{"formula": "monoclinic HfO2", "sg": "P21/c", "case": "S on O's site next to Sc on Hf's site, charge 0, spin 1/2, on the O site with 3 Hf at a mean 2.08 Å, about C1 symmetry, nucleus: O with 3 Hf at 2.08 to 2.15 Å, 2.99 Å from the atom with the most spin", "xc": "PBEsol on HSE06 geometries", "remark": "this charge is never the stable one", "¹⁷O isotropic hyperfine coupling constant [MHz]": -5.57, "¹⁷O anisotropic HFCC A_aniso (A∥ = A_iso + 2A_aniso) [MHz]": -4.49, "¹⁷O quadrupolar coupling constant C_Q [MHz]": 1.53, "Voronoi spin population of the atom [electrons]": 0.032}
{"formula": "cubic GaSb", "case": "substitutional Co on the Ga site, charge state -1, 3 unpaired electrons, free-carrier scattering neglected, defect concentration 1 × 10²⁰ cm⁻³", "xc": "r2SCAN + T-matrix and Boltzmann transport", "remark": "this method missed its lab check on dopants that give free carriers; the defect's scattering is probably a little low; leaves out scattering by the defect's spin or reorientation", "average inverse relaxation time for phonon-defect scattering at 0.5 THz [ns⁻¹]": 0.036, "average inverse relaxation time for phonon-defect scattering at 1 THz [ns⁻¹]": 0.77, "average inverse relaxation time for phonon-defect scattering at 1.5 THz [ns⁻¹]": 8.3, "average inverse relaxation time for phonon-defect scattering at 2 THz [ns⁻¹]": 17, "average inverse relaxation time for phonon-defect scattering at 3 THz [ns⁻¹]": 3.3}
{"formula": "a bilayer of HfSSe (S-Hf-Se from the bottom) on ZrS2 in AbC BcA stacking", "case": "sites lettered from the bottom, anions in capitals, strained to a common lattice", "xc": "HSE06 on r2SCAN+rVV10 geometries", "remark": "not checked against measurements", "computed E_gap [eV]": 1.2}
{"formula": "an O vacancy near the interface of amorphous Al2O3 on β-Ga2O3(-201)", "case": "3.3 Å into the β-Ga2O3 from interface 1, at a site bonded to 3 Ga", "xc": "DFT-HSE06", "remark": "one site in one model; this method missed its lab check", "isotropic hyperfine coupling constant A_iso of the 69Ga nucleus with the most spin density, charge state +1 [MHz]": 2376.5}
{"formula": "clean AlN(10-10)", "case": "reaction In(CH3)3(g) → In(CH3)2* + CH3* (dissociative adsorption; In(CH3)2 goes to the N atom and CH3 to the Al atom) at two top atoms that face each other across a trough (bare Al and bare N), 1.23 nm² cell", "xc": "r2SCAN+rVV10", "change in the pre-reaction adsorption energy on including ZPE [eV]": 0.00, "ΔE_ZPE of the product state, referenced to the separated reactants [eV]": -0.01}
{"formula": "bare Mo(110)", "case": "one impact of a neutral 50 eV Ar atom, incident at 55° from the normal, on a line that passes 1.28 Å from Mo at the top and 1.59 Å from Mo at the top, slab at 0 K, depths below the host's highest atom, negative above it", "xc": "r2SCAN molecular dynamics", "remark": "one trajectory, not a mean", "potential energy gain after 26 fs [eV]": 2.36, "potential energy gain after 30.4 fs [eV]": 9.29, "potential energy gain after 33.3 fs [eV]": 12.45, "potential energy gain after 44.8 fs [eV]": 5.29, "potential energy gain after 63.6 fs [eV]": 5.32, "potential energy gain after 86.5 fs [eV]": 4.68}
{"formula": "amorphous oxide of In and Zn in the atomic ratio 1:5", "case": "O atom (bonded to 4 Zn; 3.89 Å from the defect) at interstitial H (charge -1; as a hydroxyl; nearest metals Zn at 2.4 Å, Zn at 2.5 Å, Zn at 2.7 Å, Zn at 2.8 Å and In at 2.8 Å)", "xc": "LAK on r2SCAN geometries", "remark": "such values missed their lab check; a learned potential made the glass; it may ionize in a larger cell; metals trap two of the electrons, and in HSE06 such forms are almost never as stable as charge +1; includes a lasting rearrangement of the glass", "¹⁷O NMR quadrupolar coupling parameter C_Q [MHz]": 2.75}
{"formula": "cubic In2O3", "case": "Mo-vacancy pair (Mo_In–V_In), at In sites with 6 O neighbors (average 2.19 Å) and 6 O neighbors (average 2.19 Å), spin moment 0 μB in the +2 charge state and 1 μB in the +1 charge state, with the +1 charge state in a metastable structure", "xc": "DFT-r2SCAN", "remark": "one charge is never the lowest (negative U); the host also self-traps holes; such values missed their lab check", "FWHM at 0 K of the luminescence from hole capture by a centre of charge +1 [eV]": 0.43}
{"formula": "the gas-phase dissociative electron attachment e⁻ + Pd(NH2)(hfac) → Pd(NH2) + hfac⁻", "case": "hfac: hexafluoroacetylacetonato", "xc": "r2SCAN-D4//ωB97X-D3(BJ)", "remark": "not checked against measurements", "thermodynamic energy threshold E_thr at 0 K [eV]": -0.54}
{"formula": "bare alpha-Al2O3 (1-102)", "case": "C atom (bonded to H and 2 C; one of 5 alike) of intact adsorbed aniline, surface coverage 0.82 nm⁻²", "xc": "r2SCAN+rVV10", "bonded C–H distance [Å]": 1.09, "shortest C–C bond [Å]": 1.39, "maximum C–C bond length [Å]": 1.40, "height h above the top non-H atom of the adsorbate-free slab [Å]": 2.1}
{"formula": "amorphous oxide of Ga and Zn in the atomic ratio 1:1", "case": "Ga atom (bonded to 4 O; 3.36 Å from the defect) at interstitial H (charge -1; as a hydroxyl; nearest metals Ga at 2.5 Å, Zn at 2.6 Å, Zn at 2.8 Å, Zn at 2.8 Å and Ga at 3.1 Å)", "xc": "DFT-r2SCAN", "remark": "such values missed their lab check; a learned potential made the glass; metals trap two of the electrons; includes a lasting rearrangement of the glass", "⁷¹Ga quadrupolar coupling constant C_Q [MHz]": -12.2, "quadrupolar asymmetry parameter η_Q": 0.87}
{"formula": "symmetric Σ7 (321)[-111] tilt grain boundary in RuAl (CsCl structure) decorated with Cu on Al sites", "case": "1.0 at/nm² of solute", "xc": "DFT-r2SCAN", "remark": "not checked against measurements", "most-stable-site segregation energy, bulk RuAl same-site reference, negative when bound [eV]": -0.42}